| compound | case | theory | remark | result |
|---|---|---|---|---|
| Si(001)–SiO₂ interface | O dangling bond (backed by one Si) (charge -1; 4.0 Å into the amorphous SiO2 from the interface; nearest its centre are O at 0.0 Å, Si at 1.6 Å and Si at 1.8 Å) in a stack | PBEsol on HSE06 geometries | atoms' shifts narrowly missed their lab check; one small model of the interface | O 1s ΔBE due to the defect (initial state, single atom, r = 3.8 Å from the defect centre) -0.67 eV |
| monoclinic-phase (001) HfO₂ on top of a-SiO₂ | interstitial H (charge +1; 4.8 Å into the monoclinic HfO2 from the interface; nearest its centre are H at 0.0 Å, O at 1.0 Å and O at 2.2 Å) in a stack | PBEsol on HSE06 geometries | atoms' shifts narrowly missed their lab check; one small model of the interface | O 1s ΔBE due to the defect (initial state, single atom, r = 1.0 Å from the defect centre) 1.58 eV; O 1s ΔBE due to the defect (initial state, single atom, r = 2.2 Å from the defect centre) 0.26 eV; initial-state contribution to the defect-induced O 1s binding-energy shift ΔEB, averaged over 2 atoms at a distance of 2.3 Å from the defect center 0.23 eV; initial-state ΔBE(Hf 4f) due to the defect (single atom, lower ΔBE of 2 site types 2.5 Å from defect center) 0.26 eV; initial-state ΔBE(Hf 4f) due to the defect (single atom, higher ΔBE of 2 site types 2.5 Å from defect center) 0.36 eV; Hf 4f ΔBE due to the defect (initial state, single atom, r = 2.6 Å from the defect centre) 0.15 eV |
| a-Al₂O₃-coated a-InGaZnO₄ | O vacancy (charge +2; 5.1 Å into the amorphous Al2O3 from the interface; nearest its centre are O at 2.2 Å, Al at 2.2 Å and Al at 2.2 Å) in a stack | PBEsol on HSE06 geometries | atoms' shifts narrowly missed their lab check; one small model of the interface; includes a wider rearrangement of the stack | initial-state ΔBE(O 1s) due to the defect (single atom, lower ΔBE of 2 site types 2.6 Å from defect center) 0.73 eV; initial-state ΔBE(O 1s) due to the defect (single atom, higher ΔBE of 2 site types 2.6 Å from defect center) 0.85 eV; O 1s ΔBE due to the defect (initial state, single atom, r = 2.7 Å from the defect centre) 0.70 eV; O 1s ΔBE due to the defect (initial state, single atom, r = 2.8 Å from the defect centre) 0.72 eV; O 1s ΔBE due to the defect (initial state, single atom, r = 3.1 Å from the defect centre) 0.54 eV; initial-state contribution to the defect-induced O 1s binding-energy shift ΔEB, averaged over 2 atoms at a distance of 3.3 Å from the defect center 0.42 eV |
| TiN(001)/amorphous HfO₂/TiN(001) with an excess of 5.2 O atoms nm⁻² | interstitial Cl (2.3 Å into the amorphous HfO2 from the electrode's outer plane; nearest its centre are Cl at 0.0 Å, Ti at 2.4 Å and Hf at 2.6 Å) in a stack | PBEsol on r²SCAN geometries | atoms' shifts narrowly missed their lab check; one small model of the interface; the stack has a lower, rebuilt form; includes a wider rearrangement of the stack | initial-state ΔBE(O 1s) due to the defect (single atom, higher ΔBE of 2 site types 3.1 Å from defect center) -0.05 eV; initial-state ΔBE(N 1s) due to the defect (single atom, 3rd highest ΔBE of 3 site types 3.2 Å from defect center) -0.14 eV; initial-state N 1s core-electron binding energy shift (ΔCEBE) induced by the defect on one atom lying 3.2 Å from its centre, the 2nd of 3 classes at that radius from highest to lowest value -0.01 eV; initial-state N 1s core-electron binding energy shift (ΔCEBE) induced by the defect on one atom lying 3.2 Å from its centre, the highest in value of 3 classes at that radius 0.06 eV; N 1s ΔBE due to the defect (initial state, single atom, r = 3.3 Å from the defect centre) -0.05 eV; defect-induced initial-state O 1s binding-energy shift averaged over 2 atoms 3.3 Å from the defect center (lower-valued of 2 site types at that distance) -0.01 eV |